Simulation summary

1. orthorhombic WMoGe4 (Cmmm): GGA-PBEsol room-temperature resistivity 35.0 μΩ-cm
2. tetragonal BaPd2P2 (I4/mmm): GGA-PBEsol room-temperature resistivity 68.4 μΩ-cm
3. tetragonal MgY2Au (P4/mmm): GGA-PBEsol room-temperature resistivity 55.4 μΩ-cm
4. orthorhombic TiRhPdCu (Pmmm): r²SCAN room-temperature resistivity 14.7 μΩ-cm